Computed values

r²SCAN+rVV10 gives the band of the skeletal bend at CH bonded to two C and Rh (mixed with the skeletal bend at Rh bonded to two C and 9 Rh; bend of CH bonded to two C and Rh; the highest in wavenumber of 3 such; one mode per cell) at the reacting site after the step RuCp2 → Ru(C5H5)* + C5H5* on clean Rh(111) surface (computational cell 1.0 nm² in area) (remark: the product may have lower forms) a relative contribution of the named vibration to the band of 56 %. r²SCAN+rVV10 predicts that the band of the rock of CH3 bonded to Si (mixed with the antisymmetric Si-C stretch of CH3 bonded to Si; Si-C stretch of CH3 bonded to Si; the 3rd highest in wavenumber of 3 such; 2 modes per cell) at the reacting site after the step O-H* + SiMe3(NMe2) → O-SiMe3* + HNMe2 on OH-functionalized 4H-SiC(0001) with one group per top-layer Si atom (computational cell 1.0 nm² in area) (remark: an idealized termination; the product may have lower forms) has a relative contribution of the named vibration to the band of 56 %. r²SCAN+rVV10 gives the band of the rock of NH2 bonded to two Hf (2 modes per cell) at the reacting site after the step N-H* + HfCl4 → N-HfCl3* + HCl on aminated monoclinic HfO2(001) with 3.8 bridging NH2 and 3.8 bridging OH per nm² (computational cell 1.1 nm² in area) (remark: the product may have lower forms; less sure, as it couples to atoms that were held) a relative contribution of the named vibration to the band of 73 %. r²SCAN+rVV10 predicts that the band of the torsion of OH bonded to Hf (one mode per cell) at the reacting site after the step Hf-O-H* + TiCl4 → Hf-O-TiCl3* + HCl (earlier: HfCl4 binds at O-H and loses Cl as HCl, then H2O replaces the grafted group's Cl with OH, releasing HCl (three times)) on α-cristobalite SiO2(101) with a single-silanol density of 4.9 nm⁻² (computational cell 1.6 nm² in area) (remark: the product may have lower forms; less sure, as it couples to atoms that were held) has a relative contribution of the named vibration to the band of 68 %. r²SCAN+rVV10 gives the band of the rock of CH3 bonded to Si (mixed with the bend of OH bonded to two Al; 4 modes per cell) at the reacting site before the step O-H* + O-SiMe2(NMe2)* → (O)2SiMe2* + HNMe2 (earlier: SiMe2(NMe2)2 binds at O-H and loses NMe2 as HNMe2) on hydroxylated α-Al2O3(0001), with 15.3 bridging OH per nm² (1.4 nm² cell) a relative contribution of the named vibration to the band of 59 %. r²SCAN+rVV10 predicts that the band of the rock of CH3 bonded to C (mixed with the wag of CH2 bonded to C and Ir; the 2nd highest in wavenumber of 3 such; 2 modes per cell) at the reacting site after the step ZnEt* → Zn* + Et* (earlier: ZnEt2 dissociates at its bond to Et) on clean Ir(111) surface (computational cell 1.0 nm² in area) (remark: noisy force constants; the product may have lower forms) has a relative contribution of the named vibration to the band of 67 %. r²SCAN+rVV10 gives the band of the rock of CH3 bonded to N (the 4th highest in wavenumber of 4 such; 5 modes per cell) at the reacting site after the step N-H* + Hf(NMe2)4 → N-Hf(NMe2)3* + HNMe2 on Si3N4 (amorphous, surface NH2: 4.3 nm⁻², surface NH: 4.3 nm⁻²) (computational cell 1.2 nm² in area) (remark: one small patch, and a learned potential made the glass; the product may have lower forms) a relative contribution of the named vibration to the band of 79 %. r²SCAN+rVV10 predicts that the band of the skeletal bend at N bonded to two C, Ru and Ta (mixed with the skeletal bend at Ta bonded to four N and three Ru; the lower in wavenumber of 2 such; 3 modes per cell) at the reacting site after the step Ta(NMe2)5 → Ta(NMe2)4* + NMe2* on clean Ru(0001) surface (computational cell 1.0 nm² in area) (remark: the product may have lower forms) has a relative contribution of the named vibration to the band of 43 %.